{"compound": "an O vacancy near the interface of SiO2 on Si0.75Ge0.25(001) strained to Si", "system": "0.9 Å into the Si0.75Ge0.25 from interface 1, total charge 0, reaction: Si-Si + HCl → Si-Cl + H-Si", "method": "HSE06 + transition-state theory with a kT/h prefactor", "remark": "one path at one site in one model; more than one step, with one saddle converged; not checked against measurements", "lg(k_f/s⁻¹), ZPE-corrected, at 125 °C": 5.8, "lg(k_f/s⁻¹), ZPE-corrected, at 400 °C": 8.9, "log10 of the ZPE-corrected reverse rate constant in s⁻¹ at 125 °C": -8.4, "log10 of the ZPE-corrected reverse rate constant in s⁻¹ at 400 °C": 0.5}
{"compound": "near-interface Ge dangling bond with three Ge back-bonds at GeO₂/Ge(001)", "system": "1.5 Å into the Ge from interface 2, total charge 0, reaction: Ge-H + H′2 → Ge-H′ + HH′", "method": "RPBE + transition-state theory with a kT/h prefactor", "remark": "one path at one site in one model; not checked against measurements", "lg(k_f/s⁻¹), ZPE-corrected, at 125 °C": -7.8, "lg(k_f/s⁻¹), ZPE-corrected, at 400 °C": 0.9, "log10 of the ZPE-corrected reverse rate constant in s⁻¹ at 125 °C": -7.6, "log10 of the ZPE-corrected reverse rate constant in s⁻¹ at 400 °C": 1.0}
{"compound": "O vacancy near the interface of amorphous HfO₂ on single-layer MoS₂", "system": "2.1 Å into the amorphous HfO2 from interface 1, total charge +1, reaction: H in the O vacancy → the vacancy + H on a nearby anion", "method": "r²SCAN+rVV10 + transition-state theory with a kT/h prefactor", "remark": "one path at one site in one model; may include a change elsewhere in the stack; not checked against measurements", "lg(k_f/s⁻¹), ZPE-corrected, at 125 °C": -17.5, "lg(k_f/s⁻¹), ZPE-corrected, at 400 °C": -4.9}
{"compound": "regular silicon-oxygen bond near the interface of amorphous La₂O₃ on amorphous SiO₂", "system": "2.7 Å into the amorphous SiO2 from interface 1, total charge 0, reaction: Si-O + NH3 → Si-NH2 + H-O", "method": "r²SCAN + transition-state theory with a kT/h prefactor", "remark": "one path at one site in one model; not checked against measurements", "lg(k_f/s⁻¹), ZPE-corrected, at 125 °C": -18.7, "lg(k_f/s⁻¹), ZPE-corrected, at 400 °C": -5.5, "log10 of the ZPE-corrected reverse rate constant in s⁻¹ at 125 °C": -18.5, "log10 of the ZPE-corrected reverse rate constant in s⁻¹ at 400 °C": -5.5}
{"compound": "oxygen vacancy near the interface of a HfO₂/SiO₂ bilayer on (001)-oriented Si₀.₇₅Ge₀.₂₅ strained to the lattice parameter of Si", "system": "2.6 Å into the amorphous SiO2 from interface 1, the upper (001) face of Si0.75Ge0.25 against SiO2, total charge 0, reaction: among the atoms of Si-Si + H2O, a step that breaks Si-H and O-H and forms Si-H and O-H", "method": "HISS + transition-state theory with a kT/h prefactor", "remark": "one path at one site in one model; a more direct path may be much lower; not checked against measurements", "lg(k_f/s⁻¹), ZPE-corrected, at 125 °C": -27.9, "lg(k_f/s⁻¹), ZPE-corrected, at 400 °C": -11.0, "log10 of the ZPE-corrected reverse rate constant in s⁻¹ at 125 °C": -28.2, "log10 of the ZPE-corrected reverse rate constant in s⁻¹ at 400 °C": -11.2}
{"compound": "oxygen vacancy near the HfO₂/Si(001) interface", "system": "2.7 Å into the amorphous HfO2 from interface 1, the upper (001) face of Si against HfO2, total charge +2, reaction: H in the O vacancy + H on a nearby anion → the vacancy + H2", "method": "r²SCAN + transition-state theory with a kT/h prefactor", "remark": "one path at one site in one model; not checked against measurements", "lg(k_f/s⁻¹), ZPE-corrected, at 125 °C": 2.3, "lg(k_f/s⁻¹), ZPE-corrected, at 400 °C": 6.9, "log10 of the ZPE-corrected reverse rate constant in s⁻¹ at 125 °C": -7.7, "log10 of the ZPE-corrected reverse rate constant in s⁻¹ at 400 °C": 1.0}
{"compound": "O vacancy near the interface of Al-doped HfO₂/SiO₂ on Si(001)", "system": "0.2 Å into the amorphous HfO2 from interface 3, the second interface of SiO2 with HfO2, total charge 0, reaction: the O vacancy + H2 → 2 H on its cations", "method": "HISS + transition-state theory with a kT/h prefactor", "remark": "one path at one site in one model; not checked against measurements", "lg(k_f/s⁻¹), ZPE-corrected, at 125 °C": 8.6, "lg(k_f/s⁻¹), ZPE-corrected, at 400 °C": 10.6, "log10 of the ZPE-corrected reverse rate constant in s⁻¹ at 125 °C": 7.6, "log10 of the ZPE-corrected reverse rate constant in s⁻¹ at 400 °C": 10.0}